We ran LAK with a full core hole on r2SCAN geometries on an O atom (of a hydroxyl; neighbours Ga at 1.95 Å (which has 5 O), In at 2.12 Å (6 O); H at 0.982 Å; 0.98 Å from the defect) at interstitial H (charge +1; as a hydroxyl; nearest metals Ga at 2.3 Å, Ga at 2.6 Å, In at 2.8 Å, Zn at 2.9 Å and In at 3.0 Å) in InGaZnO<sub>4</sub> quenched into the amorphous state at 3 K ps⁻¹ (1 eV broadening, energy scale calibrated to ZnO's measured peak) (remark: not checked against measurements; a learned potential made the glass; includes a lasting rearrangement of the glass) and found that its O K-edge XANES peak height (absolute cross section, peak 1 of 2) is 0.82 Mb and its oxygen K-edge photoabsorption cross section at peak 2 of 2 is 1.40 Mb.